Calculated properties

Task: estimate the hybrid DFT (HSE06) result for PtNb₂ (P4/nmm, tetragonal) (remark: doubtful: it includes the strain energy of another functional's geometry).
Answer: energy of formation -0.48 eV per atom

Q: What does DFT (PBEsol) give for Bi₂ZnO₆ (C2/m, monoclinic)?
A: The density of states within about 0.2 eV of the Fermi level is 0.157 states/eV per atom.

Task: estimate the DFT (PBEsol) result for CaHOBr (P6₃mc, hexagonal).
Answer: energy of formation -2.11 eV per atom

Task: estimate the DFT (r2SCAN) result for Cu₂PbO₂ (I4₁/amd, tetragonal).
Answer: mean electron mass 0.36 electron masses

Q: What does hybrid DFT (HSE06) give for Al₆Ga₂Rh (P-62m, hexagonal)?
A: The density of states within about 0.2 eV of the Fermi level is 0.205 states/eV per atom.

Task: estimate the BEEF-vdW result for NiTaTiSi₃ (Amm2, orthorhombic).
Answer: energy of formation -0.40 eV per atom

Q: What does MS-B86bl give for ZnFe₂Si (P4/mmm, tetragonal)?
A: The calculated band gap is 0.00 eV.

Task: estimate the vdW-DF-cx result for PtW₃ (Pm-3n, cubic) (+1% biaxial strain parallel to (001)).
Answer: density of states within about 0.2 eV of the Fermi level 0.932 states/eV per atom

Task: estimate the DFT (LDA) result for Al₂Cr₃NbC₂ (P3m1, trigonal).
Answer: energy of formation -0.27 eV per atom

Q: What does DFT (r2SCAN) give for MgCa₂Si₂S₇ (P-42₁m, tetragonal)?
A: The volume is 23.5 Å³ per atom.

Task: estimate the DFT (r2SCAN) result for SnNi₅ (R32, rhombohedral) (FM state).
Answer: density of states within about 0.4 eV of the Fermi level 1.139 states/eV per atom, spin polarisation near the Fermi level -46.75 % and largest spin moment on one atom 0.478 μB

Task: estimate the BLYP result for Cu₂Sr₂SiGe₅ (Amm2, orthorhombic).
Answer: calculated band gap 0.00 eV